At the r2SCAN ΔSCF on r2SCAN+rVV10 geometries level, a surface Zr atom (bonded to 7 O, and to F of the adsorbate; 1.2 Å below the adsorbate-free surface's top heavy atom) beside intact adsorbed hexafluorobutadiene on hydroxylated monoclinic ZrO2(-111), with 4.5 bridging OH per nm² (coverage 0.75 per nm²) (remark: its lab check passed, but had no case like this; its calibration, in a metal, may not carry over; less sure for a transition metal in a compound) shows a binding energy Eb of the zirconium 3d5/2 level with respect to the vacuum level of the surface without adsorbates (calibrated to one measured line) of 186.69 eV.
At the r2SCAN level, a complex of a Cd substitutional on Ga and a Zn substitutional on Ga in zinc blende GaP (energetically preferred configuration in each charge state) (remark: not checked against measurements) shows a relaxation volume in charge state 0 of 7.5 Å³, a biaxial strain coefficient of the defect formation energy ((001) plane, tensile positive), lowest value over all orientations, charge state 0 of -73 meV/%, a maximum dE_f/dε over defect orientations for biaxial tensile strain in the (001) plane, charge state 0 of 4 meV/%, a strain sensitivity of the defect formation energy under [110] uniaxial tensile stress, signed minimum over orientations (q = 0) of -66 meV/% and a dE_f/dε for uniaxial stress ∥ [110] (ε > 0 in tension, q = 0, max. over orientations) of 70 meV/%.
According to dielectric-dependent range-separated hybrid r2SCAN, a freestanding 2H-phase MoSe2 monolayer with two neighboring Se vacancies in the same Se plane (remark: a charge is only barely stable; such values missed their lab check) has a charge-state transition level (+/0) referenced to the VBM of 0.02 eV, a donor ionization energy (+/0) of 2.41 eV and a Fermi-level position of the +1/0 charge-state transition, with the vacuum level as zero of -5.96 eV.
At the r2SCAN on r2SCAN+rVV10 geometries level, an unsupported 6-cation-layer HfO2 (001) slab cleaved from the monoclinic P21/c phase (2×1 cell, bare, Nb–N codoped (1 Nb for Hf, 1 N for O) per 53 Å² cell, dopants in the second cation layer) (remark: not checked against measurements) shows an energy of solution of Nb from monoclinic NbON, releasing monoclinic HfO2 of 0.445 eV per Nb and a change in the vacuum level difference across the slab relative to the undoped slab (surface closer to the dopants minus surface farther away) of -0.15 eV.
According to HISS, a Si substitutional on Al in corundum (Al2O3) (N↑ − N↓ equivalent to 0 μB at q = -1 and 1 μB at q = -2) (remark: it has rearranged away from the named sites; such values missed their lab check) has a relaxation energy in charge state -1, from the equilibrium geometry of charge state -2 of 2.52 eV, a HR factor, q = -1, starting at the q = -2 geometry of 54, an effective phonon energy ħΩ in charge state -1, along the -1/-2 configuration coordinate of 43 meV, an effective phonon energy ħΩ in charge state -2, along the -1/-2 configuration coordinate of 40 meV and a photoluminescence linewidth at 0 K for recombination of a valence-band hole with the defect in charge state -2 of 0.69 eV.
At the HSE06 ΔSCF on r2SCAN+rVV10 geometries level, an N atom (bonded to 2 C and Hf, and to Al of the surface; one of 2 alike) of adsorbed HfCp(NMe2)3 (with a ligand detached from its metal) on bare AlN(10-10) (coverage 0.59 per nm²) (remark: its lab check passed, but had no case like this; partly dissociated, with a bond stretched by over 18%; at best metastable, as a reacted form is lower) shows a nitrogen 1s core-electron binding energy shift (ΔCEBE) from the same level in the substrate of 2.67 eV.
According to ωB97X-D3(BJ), the reactant complex of the gas-phase abstraction Ti(CH3)2Cp2 + H → Ti(CH2)(CH3)Cp2 + H2 (doublet) has an entropy relative to the separated reactants at 298 K and 1 bar of -57.8 J/(mol K), a Hirshfeld charge of the first reactant fragment of -0.03 e and an integrated spin density on the atoms of reactant 1 of 0.04.
At the r2SCAN level, Ti-doped tetragonal HfO2 (P42/nmc) with 6.25% of the cation sites substituted (Hf30Ti2O64 SQS supercell, one configuration, matched to the polar phase's (111) plane at -2% biaxial strain, own lowest-energy orientation) (remark: the same calculation in r2SCAN+rVV10 missed its lab check; the tetragonal cell is distorted, and is tetragonal only on average) shows an energy referenced to the polar Pca21 film of 16.3 meV per formula unit.
According to r2SCAN on r2SCAN+rVV10 geometries, an isolated slab with 12 metal-atom layers built from bulk ferroelectric Pca21 Hf0.5Zr0.5O2 in the (011) orientation (polarization along c, alternating Hf and Zr planes, 1 F⁻ adsorbed on the positive surface and as many O replaced by F on the negative surface per 37 Å² cell) (remark: not checked against measurements; the bare film is only metastable) has an energy change relative to the clean slab per surface charge pair added, with HF uptake and H2O release (negative if favourable) of -4.951 eV.
According to r2SCAN, an O atom (bonded to 2 In and 2 Zn; 3.91 Å from the defect) at interstitial H (charge -1; as a hydroxyl; nearest metals Zn at 2.2 Å, In at 2.4 Å, In at 2.6 Å, Zn at 2.7 Å and Zn at 2.8 Å) in a-InGaZnO (In:Ga:Zn = 2:1:3) (remark: not checked against measurements; a learned potential made the glass; it may ionize in a larger cell; metals trap two of the electrons, and in HSE06 such forms are almost never as stable as charge +1; without the cell's charged background, about 0.2 eV higher per unit of positive charge; with the core hole its sign may differ) has an initial-state chemical shift of the O 1s binding energy from its mean in the defect-free film of 0.03 eV and an O 1s binding energy shift without final-state effects, relative to the same atom in the absence of the defect of -0.29 eV.
At the PBE0-D3(BJ)//ωB97X-D3(BJ) level, the gas-phase ligand exchange Nb(CH3)3Cl2 + Zn(C2H5)2 → Nb(C2H5)(CH3)3Cl + Zn(C2H5)Cl (remark: not checked against measurements) shows a ΔHr(T = 298 K) of 14.0 kJ mol⁻¹.
At the r2SCAN level, an O atom (bonded to 1 In, 1 Ga and 1 Zn; 3.11 Å from the defect) at an O vacancy holding two H (charge 0; as two H on metals; the missing O was bonded to 4 Zn; nearest metals Zn at 1.8 Å, Zn at 2.1 Å, Zn at 2.4 Å, Zn at 2.8 Å and Ga at 3.4 Å) in a-InGaZnO (In:Ga:Zn = 1:3:6) (remark: not checked against measurements; a learned potential made the glass; with the core hole its sign may differ) shows an initial-state chemical shift of the O 1s binding energy from its mean in the defect-free film of -0.36 eV and an O 1s binding energy shift without final-state effects, relative to the same atom in the absence of the defect of 0.01 eV.
At the LAK on r2SCAN+rVV10 geometries level, γ-InSe (R3m) with Cl on 6.25% of the Se sites (1.1×10²¹ cm⁻³) (bulk layered crystal, periodic array of neutral dopants, site beside 3 In (in its layer's upper half, along z), at the undoped r2SCAN+rVV10 lattice, no spin-orbit coupling) (remark: not checked against measurements) shows a doping-induced valence band edge shift (aligned at the host cores) of -0.125 eV, a valence-band-edge spectral weight after doping of 94 %, a Cl-projected weight of the valence-band edge of 2.5 % and a VB edge exchange splitting (minority spin minus majority spin) of 0.020 eV.
According to optB88-vdW//rev-vdW-DF2, the reaction SiH2I2* → SiH2I* + I* on Si-terminated NbSi2(10-12) precovered with 7.8 CH3O per nm² (1.53 nm² cell) (remark: the same calculation in rev-vdW-DF2 missed its lab check on clean surfaces' barriers; the saddle has no imaginary mode on a rigid slab; the surface itself rearranges; the layer rearranges into a higher form than its reference, and a lower one may exist; any barrier to entering the layer is left out) has a TS energy vs. gas-phase reactant of 2.38 eV.
According to transition-state theory on HSE06-D3(BJ)//r2SCAN+rVV10, the etch step (*O)3Si(CH3) + CF3(g) → (*O)3Si(CH2•) + CHF3(g) (CF3• taking H) on (101) surface of α-cristobalite SiO2 with a single-silanol density of 4.9 nm⁻² (1.63 nm² surface cell) (remark: this method missed its lab check on barriers; a barrierless path may exist; semilocal DFT tends to lower or remove radicals' barriers) has a log₁₀ of the barrier-crossing rate (s⁻¹ per free site) from the gas phase at 25 °C and 1 Torr of -3.1, a log₁₀ of the barrier-crossing rate (s⁻¹ per free site) from the gas phase at 250 °C and 1 Torr of -1.0, a log₁₀ of the barrier-crossing rate (s⁻¹ per free site) from the gas phase at 600 °C and 1 Torr of 0.4, a log10(k/s⁻¹) for barrier crossing from the adsorbed state at 25 °C of 4.2 and a log10(k/s⁻¹) for barrier crossing from the adsorbed state at 250 °C of 7.4.
At the PBEsol level, a single adsorbed nickel atom on (111)-oriented rhodium strained 3% in biaxial tension shows an adatom–Rh bond length (shortest) at the lowest-barrier diffusion transition state of 2.29 Å, a height h at the TS of the most favorable hop, above the top atom of the clean surface of 1.71 Å, a Bader charge at the saddle point of the lowest-barrier hop of 0.15 e and an adatom spin moment magnitude (Hirshfeld) at the lowest-barrier hopping saddle point of 0.53 μB.